| formula | symmetry | case | functional | remark | result |
|---|---|---|---|---|---|
| BaScP | P4/nmm | neutral Sc-on-Ba antisite, 24-atom cell | HISS | - | electronic density of states near the Fermi level (within about 0.4 eV) 0.555 states/eV per atom |
| ZnRu3Mn3P4 | P-6m2 | B_P (9-fold site), 1 out of 12 | r2SCAN+rVV10 | - | electronic density of states near the Fermi level (within about 0.4 eV) 0.384 states/eV per atom; spin polarization near the Fermi level -7.52 %; total spin moment per cell 28.56 Bohr magnetons; maximum site-projected spin moment 3.275 Bohr magnetons |
| AlSi2O6 | C222 | V_Al^0, 36 atoms per supercell | BLYP | - | electronic density of states near the Fermi level (within about 0.4 eV) 0.700 states/eV per atom |
| In3Te4 | P-43m | - | r2SCAN+D3(BJ) | - | electronic density of states near the Fermi level (within about 0.4 eV) 0.526 states/eV per atom |
| NiHf4Ge | I422 | Ge_Ni^0, 24 atoms per supercell | r2SCAN meta-GGA | - | electronic density of states near the Fermi level (within about 0.4 eV) 0.867 states/eV per atom |
| NbZr3Hf2N6 | P4mm | C_N (next to 1 Hf and 5 Zr), 8.33% C substitution | DFT (PBEsol) | - | electronic density of states near the Fermi level (within about 0.4 eV) 0.314 states/eV per atom |
| Al4MoTi | I-4m2 | - | r2SCAN+SOC | - | electronic density of states near the Fermi level (within about 0.4 eV) 0.569 states/eV per atom |
| Y4AsSb3 | Cmmm | Si_As, 1 out of 4 | r2SCAN meta-GGA | - | electronic density of states near the Fermi level (within about 0.4 eV) 0.174 states/eV per atom |
| Ta6MoC7 | C2/m | Hf substituting for Ta (site 1 of 3), 1 in 18 | r2SCAN meta-GGA | - | electronic density of states near the Fermi level (within about 0.4 eV) 0.320 states/eV per atom |
| Co4NbTi | C2/m | - | DFT (PBEsol) | - | electronic density of states near the Fermi level (within about 0.4 eV) 1.420 states/eV per atom |
| CoCuAl3 | R3m | - | HSE06 hybrid DFT | - | electronic density of states near the Fermi level (within about 0.4 eV) 0.299 states/eV per atom; spin polarization near the Fermi level -17.71 %; maximum site-projected spin moment 1.875 Bohr magnetons |
| ScTaFe4 | F-43m | Zr substituting for Ta, 1 in 4 | HISS | - | electronic density of states near the Fermi level (within about 0.4 eV) 0.273 states/eV per atom; spin polarization near the Fermi level 56.41 %; total spin moment per cell 31 Bohr magnetons; maximum site-projected spin moment 3.003 Bohr magnetons |
| Ti8In2N4SeS | Imm2 | - | WC | - | electronic density of states near the Fermi level (within about 0.4 eV) 0.522 states/eV per atom |
| L10 NiFe | P4/mmm | W substituting for Fe, 1 in 16 | DFT-LDA | - | electronic density of states near the Fermi level (within about 0.4 eV) 0.957 states/eV per atom; spin polarization near the Fermi level -27.38 %; total spin moment per cell 44.96 Bohr magnetons; maximum site-projected spin moment 2.531 Bohr magnetons |
| B2 zirconium cobalt | Pm-3m | - | r2SCAN meta-GGA | not the ground state | electronic density of states near the Fermi level (within about 0.4 eV) 0.586 states/eV per atom; spin polarization near the Fermi level 59.73 %; maximum site-projected spin moment 1.485 Bohr magnetons |
| La3Zn2Sn2 | Immm | neutral Sn interstitial, 35-atom cell | HSE06 hybrid DFT | doubtful: a label or description may not fit the structure that was computed | electronic density of states near the Fermi level (within about 0.4 eV) 0.584 states/eV per atom |